{"formula": "NdRu2P2", "sg": "I4/mmm", "xc": "r2SCAN meta-GGA", "remark": "metallic, and in good metals electrons carry most of the heat", "bulk modulus divided by modulus of rigidity": 1.53, "compressional wave velocity [km s⁻¹]": 4.97, "sound velocity vT (shear mode) [km s⁻¹]": 2.94, "mean acoustic wave velocity [km s⁻¹]": 3.25, "Debye temp. [K]": 378, "minimum lattice contribution to the thermal conductivity [W m-1 K-1]": 0.92}
{"formula": "BaPd5Al2", "sg": "Immm", "xc": "r2SCAN meta-GGA", "remark": "metallic, and in good metals electrons carry most of the heat", "bulk modulus divided by modulus of rigidity": 2.35, "compressional wave velocity [km s⁻¹]": 4.25, "sound velocity vT (shear mode) [km s⁻¹]": 2.22, "mean acoustic wave velocity [km s⁻¹]": 2.48, "Debye temp. [K]": 279, "minimum lattice contribution to the thermal conductivity [W m-1 K-1]": 0.69}
{"formula": "V3Sn", "sg": "Pm-3n", "lab value": "Debye temperature = 347 K (A15)", "xc": "r2SCAN meta-GGA", "bulk modulus divided by modulus of rigidity": 1.58, "compressional wave velocity [km s⁻¹]": 5.52, "sound velocity vT (shear mode) [km s⁻¹]": 3.24, "mean acoustic wave velocity [km s⁻¹]": 3.59, "Debye temp. [K]": 425, "minimum lattice contribution to the thermal conductivity [W m-1 K-1]": 1.1}
{"formula": "Cs2IrF6", "sg": "P-3m1", "xc": "r2SCAN meta-GGA", "bulk modulus divided by modulus of rigidity": 2.21, "compressional wave velocity [km s⁻¹]": 2.68, "sound velocity vT (shear mode) [km s⁻¹]": 1.43, "mean acoustic wave velocity [km s⁻¹]": 1.59, "Debye temp. [K]": 179, "minimum lattice contribution to the thermal conductivity [W m-1 K-1]": 0.44}
{"formula": "Sr3Pd2Sb3", "sg": "Cmcm", "xc": "r2SCAN+rVV10", "remark": "metallic, and in good metals electrons carry most of the heat", "bulk modulus divided by modulus of rigidity": 1.69, "compressional wave velocity [km s⁻¹]": 4.05, "sound velocity vT (shear mode) [km s⁻¹]": 2.33, "mean acoustic wave velocity [km s⁻¹]": 2.59, "Debye temp. [K]": 258, "minimum lattice contribution to the thermal conductivity [W m-1 K-1]": 0.54}
{"formula": "Pd3Ge", "sg": "Pnma", "xc": "r2SCAN meta-GGA", "remark": "metallic, and in good metals electrons carry most of the heat", "bulk modulus divided by modulus of rigidity": 3.92, "compressional wave velocity [km s⁻¹]": 4.36, "sound velocity vT (shear mode) [km s⁻¹]": 1.90, "mean acoustic wave velocity [km s⁻¹]": 2.15, "Debye temp. [K]": 259, "minimum lattice contribution to the thermal conductivity [W m-1 K-1]": 0.74}
{"formula": "ScTi4Ir5", "sg": "P4/mmm", "xc": "r2SCAN meta-GGA", "remark": "metallic, and in good metals electrons carry most of the heat", "bulk modulus divided by modulus of rigidity": 2.46, "compressional wave velocity [km s⁻¹]": 5.12, "sound velocity vT (shear mode) [km s⁻¹]": 2.63, "mean acoustic wave velocity [km s⁻¹]": 2.94, "Debye temp. [K]": 354, "minimum lattice contribution to the thermal conductivity [W m-1 K-1]": 0.94}
{"formula": "Ba3Ir2NbO9", "sg": "P63/mmc", "xc": "r2SCAN meta-GGA", "bulk modulus divided by modulus of rigidity": 2.31, "compressional wave velocity [km s⁻¹]": 5.41, "sound velocity vT (shear mode) [km s⁻¹]": 2.84, "mean acoustic wave velocity [km s⁻¹]": 3.17, "Debye temp. [K]": 394, "minimum lattice contribution to the thermal conductivity [W m-1 K-1]": 1.1}
{"formula": "TbCuPb", "sg": "P63mc", "xc": "r2SCAN meta-GGA", "remark": "metallic, and in good metals electrons carry most of the heat", "bulk modulus divided by modulus of rigidity": 1.52, "compressional wave velocity [km s⁻¹]": 3.71, "sound velocity vT (shear mode) [km s⁻¹]": 2.20, "mean acoustic wave velocity [km s⁻¹]": 2.44, "Debye temp. [K]": 257, "minimum lattice contribution to the thermal conductivity [W m-1 K-1]": 0.57}
{"formula": "HfV3B4", "sg": "Pmm2", "xc": "r2SCAN meta-GGA", "remark": "metallic, and in good metals electrons carry most of the heat", "bulk modulus divided by modulus of rigidity": 1.22, "compressional wave velocity [km s⁻¹]": 8.22, "sound velocity vT (shear mode) [km s⁻¹]": 5.14, "mean acoustic wave velocity [km s⁻¹]": 5.67, "Debye temp. [K]": 784, "minimum lattice contribution to the thermal conductivity [W m-1 K-1]": 2.2}
{"formula": "olivine-type Mg2SnS4", "xc": "r2SCAN meta-GGA", "bulk modulus divided by modulus of rigidity": 1.93, "compressional wave velocity [km s⁻¹]": 5.40, "sound velocity vT (shear mode) [km s⁻¹]": 2.99, "mean acoustic wave velocity [km s⁻¹]": 3.33, "Debye temp. [K]": 354, "minimum lattice contribution to the thermal conductivity [W m-1 K-1]": 0.81}
{"formula": "CuNiGe2O6", "sg": "C2/c", "xc": "r2SCAN+U", "bulk modulus divided by modulus of rigidity": 3.13, "compressional wave velocity [km s⁻¹]": 5.63, "sound velocity vT (shear mode) [km s⁻¹]": 2.67, "mean acoustic wave velocity [km s⁻¹]": 3.00, "Debye temp. [K]": 402, "minimum lattice contribution to the thermal conductivity [W m-1 K-1]": 1.2}
{"formula": "RbAgMgSe2", "sg": "Cmme", "xc": "r2SCAN+rVV10", "bulk modulus divided by modulus of rigidity": 2.43, "compressional wave velocity [km s⁻¹]": 2.85, "sound velocity vT (shear mode) [km s⁻¹]": 1.47, "mean acoustic wave velocity [km s⁻¹]": 1.64, "Debye temp. [K]": 161, "minimum lattice contribution to the thermal conductivity [W m-1 K-1]": 0.35}
{"formula": "Co3Mn3Sn2O16", "sg": "Cm", "xc": "r2SCAN+U", "bulk modulus divided by modulus of rigidity": 2.02, "compressional wave velocity [km s⁻¹]": 6.74, "sound velocity vT (shear mode) [km s⁻¹]": 3.68, "mean acoustic wave velocity [km s⁻¹]": 4.11, "Debye temp. [K]": 555, "minimum lattice contribution to the thermal conductivity [W m-1 K-1]": 1.6}
{"formula": "Ca3Co2Si4O14", "sg": "Cm", "xc": "r2SCAN+U", "bulk modulus divided by modulus of rigidity": 2.73, "compressional wave velocity [km s⁻¹]": 6.14, "sound velocity vT (shear mode) [km s⁻¹]": 3.05, "mean acoustic wave velocity [km s⁻¹]": 3.42, "Debye temp. [K]": 429, "minimum lattice contribution to the thermal conductivity [W m-1 K-1]": 1.2}
{"formula": "BaSr(SO4)2", "sg": "P-3m1", "xc": "r2SCAN meta-GGA", "bulk modulus divided by modulus of rigidity": 2.50, "compressional wave velocity [km s⁻¹]": 4.89, "sound velocity vT (shear mode) [km s⁻¹]": 2.50, "mean acoustic wave velocity [km s⁻¹]": 2.80, "Debye temp. [K]": 324, "minimum lattice contribution to the thermal conductivity [W m-1 K-1]": 0.83}